- amorphous Ga-Zn-O with Ga:Zn = 5:1, O atom (bonded to 3 Ga and 1 Zn; 2.62 Å from the defect) at interstitial H (charge -1; as H on metal; nearest metals Ga at 1.5 Å, Zn at 2.2 Å, Ga at 2.7 Å, Ga at 3.0 Å and Ga at 3.3 Å): HSE06 on r2SCAN geometries (remark: such values missed their lab check; a learned potential made the glass; usually not the lowest form at this charge; includes a lasting rearrangement of the glass; the sign means little, as η is near 1) ¹⁷O NMR quadrupolar coupling parameter C_Q 4.54 MHz
- a 5-atom Ti cluster on α-cristobalite SiO2(101) with 2.4 OSiMe3 and 2.4 OH per nm², lowest heaped or upright form: r2SCAN+rVV10 (remark: may include a change of the surface itself; an atom lies within the surface) smallest Ti-Ti separation within the cluster 2.45 Å, shortest bond length to surface H 2.11 Å, net Bader charge of the cluster 0.80 e, m<sub>s</sub> of the cluster (Hirshfeld, net) 0.2 Bohr magnetons, cluster–support adhesion energy, E<sub>adh</sub> (gas-phase cluster fixed in the adsorbed geometry as reference, positive for binding) 1.81 eV
- non-crystalline In–Ga–Zn oxide with [In]:[Ga]:[Zn] = 5:1:6, O atom (bonded to 1 In, 1 Ga and 1 Zn; 3.92 Å from the defect) at an O vacancy (charge 0; the missing O was bonded to 2 In and 2 Zn; nearest metals In at 1.7 Å, Zn at 1.7 Å, In at 2.4 Å, Zn at 2.7 Å and Zn at 3.1 Å): r2SCAN (remark: not checked against measurements; a learned potential made the glass; with the core hole its sign may differ) initial-state O 1s core-level binding energy shift relative to the O average in the defect-free film -0.24 eV, O 1s binding energy shift without final-state effects, relative to the same atom in the absence of the defect 0.05 eV
- interface-adjacent O vacancy for o-HfO<sub>2</sub>(100) on a-SiO<sub>2</sub>, 0.3 Å into the orthorhombic HfO2 from interface 1, at a site bonded to 2 Hf + 1 Si: HSE06 (remark: one site in one model; a metastable level; includes a wider rearrangement of the stack; this method missed its lab check; includes rebonding) optical (+1 → +2) transition level above the o-HfO<sub>2</sub> VBM 1.19 eV, E<sub>relax</sub> after vertical transition (+1 → +2) 3.49 eV, mass-weighted structural difference between the equilibrium geometries in charge states +2 and +1 8.6 amu^½ Å
- one lead atom adsorbed on a 1T-phase ZrS<sub>2</sub> monolayer: rev-vdW-DF2 (remark: the same calculation in r2SCAN+rVV10 missed its lab check on barriers) lowest-barrier direction's hop activation energy 0.381 eV
- amorphous In-Zn-O with In:Zn = 5:1, O atom (bonded to 2 In and 1 Zn at 1.90 to 2.22 Å), defect-free, quenched sample 6: r2SCAN with semicore states (remark: such values missed their lab check; a learned potential made the glass) ¹⁷O NMR quadrupolar coupling parameter C_Q 4.56 MHz
- non-crystalline In–Ga–Zn oxide with [In]:[Ga]:[Zn] = 3:2:1, O atom (bonded to 3 In and 1 Zn at 2.03 to 2.22 Å), defect-free, quenched sample 5: r2SCAN with semicore states (remark: such values missed their lab check; a learned potential made the glass) ¹⁷O NMR quadrupolar coupling parameter C_Q -2.37 MHz
- third transition state (TS3) in the mechanism by which H<sub>3</sub>PO<sub>4</sub> breaks the Si–N bond of SiF<sub>3</sub>-N(CH<sub>3</sub>)<sub>2</sub> (a cluster representing SiCN) in water, 3 further explicit waters, etchant at 1 mol/L, associative path; at this point: H transfer: ωB97M-V/SMD//B3LYP-D4 Wiberg bond order between the central Si and the leaving N 0.45, IAO charge on the central Si atom 1.91 e, IAO partial charge of the leaving nitrogen atom -0.47 e
- the reaction CH3CCHC* → CH2CCHC* + H* on Al/Cu-terminated θ-CuAl2(101): harmonic transition-state theory on RPBE//rev-vdW-DF2 log10 k<sub>f</sub>(200 °C) in s⁻¹ -3.1, log10 k<sub>f</sub>(300 °C) in s⁻¹ -0.3, log10 k<sub>f</sub>(400 °C) in s⁻¹ 1.7, log10(k<sub>rev</sub>/s⁻¹) at 300 °C, per site at unit coverages 6.3
- otherwise clean InP(111)A-2x2, reaction AsH2C(CH3)3(g) + Cl* → AsHC(CH3)3* + HCl(g) (exchange with a surface group; the molecule's H atom bonds to the surface group's Cl atom, and the rest of the molecule stays on the surface) at a surface In atom, a neighbouring P bears H, 1.80 nm² cell: rev-vdW-DF2//r2SCAN+rVV10 (remark: not checked against measurements) activation energy from the adsorbed state 1.19 eV, relative energy of the transition state (zero = separated reactants) 0.41 eV, reverse activation energy from the adsorbed products 0.01 eV, overall energy barrier including desorption (largest rise from any state to a later one) 1.42 eV
- amorphous In-Ga-Zn oxide (In:Ga:Zn = 1:4:1), O atom (neighbours Ga at 1.84 Å (which has 4 O), Ga at 1.89 Å (4 O), Ga at 2.15 Å (3 O); 3.27 Å from the defect) at an O vacancy holding one H (charge -1; as H on metal; the missing O was bonded to 1 In and 2 Ga; nearest metals In at 1.7 Å, Ga at 1.9 Å, Ga at 1.9 Å, Ga at 3.2 Å and Ga at 3.6 Å): LAK ΔSCF on r2SCAN geometries (remark: not checked against measurements; a learned potential made the glass; metals trap two of the electrons, and in HSE06 such forms are almost never as stable as charge +1; without the cell's charged background, about 0.2 eV higher per unit of positive charge) ΔBE(O 1s) relative to the O mean in the defect-free film 0.01 eV
- Si2N2O (Cmc21), Cr on Si's site, net spin 2 μB at charge 0 and 3 μB at charge -1: DD-r2SCAN generalised configuration coordinate offset ΔQ between the 0 and -1 charge states 2.03 amu^½ Å, max. atomic displacement, 0/-1 0.32 Å
- glassy In<sub>2</sub>O<sub>3</sub>, In atom (bonded to 5 O; to 6 O without the defect; 2.62 Å from the defect) at an O vacancy with one H 2.6 Å away (charge -1; as H on metal; the missing O was bonded to 4 In; the metals nearest to the vacant site are In at 1.8 Å, In at 2.1 Å, In at 2.3 Å, In at 3.0 Å and In at 3.9 Å): HSE06 on r2SCAN geometries (remark: such values missed their lab check, which had only other elements; a learned potential made the glass; it may ionize in a larger cell; metals trap two of the electrons, and in HSE06 such forms are almost never as stable as charge +1) ¹¹⁵In quadrupolar coupling constant C_Q 308 MHz
- GaN, complex of Li replacing Ga and Si replacing Ga, in its lowest form at each charge: DD-r2SCAN (remark: not checked against measurements) trap level E<sub>t</sub> − E<sub>v</sub> (0/-) 1.09 eV, shift per unit pressure of the (0/-1) defect level measured from the valence band edge, E<sub>T</sub> − E<sub>V</sub> -9 meV/GPa, d(E<sub>C</sub> − E<sub>T</sub>)/dp, 0/-1 level 47 meV/GPa
- Ir(CH2CHCH2)(CO)3 adsorbed on Ir(111) precovered with 7.4 O per nm², 1.61 nm² cell: RPBE//rev-vdW-DF2 (remark: the same calculation in rev-vdW-DF2 missed its lab check on clean surfaces; a ligand is bound by another atom than usual; an adsorbed state may be short-lived) adsorption energy E<sub>ads</sub> (negative = bound) -0.19 eV
- hydroxylated α-Al2O3(0001), with 5.1 terminal OH and 5.1 bridging OH per nm², C atom (bonded to 3 H and C; 2.4 Å above the adsorbate-free surface's top heavy atom) of intact adsorbed acetylacetone (enol), coverage 0.73 per nm²: r2SCAN ΔSCF on r2SCAN+rVV10 geometries (remark: a bond of the surface opens) C 1s core-level binding energy (CLBE, from the surface's pre-adsorption vacuum level, aligned to one measured peak) 291.92 eV